1. a-InGaZnO₄ (6.9 OH/nm²), Si atom (in ClH2OSi; bonded to H, O and Cl, and to O of the surface) of the adsorbed product of the step O-SiHCl2* + H2O → O-SiHCl(OH)* + HCl (earlier: SiHCl3 binds at O-H and loses Cl as HCl), 0.86 nm⁻² coverage: HSE06 ΔSCF on r2SCAN+rVV10 geometries (remark: its lab check passed, but had no case like this; one small patch, and a learned potential made the glass; the surface is metastable, as it has a lower form; the product may have lower forms) Si 2p3/2 binding energy (referenced to the vacuum level of the adsorbate-free surface, calibrated to one measured line) 106.96 eV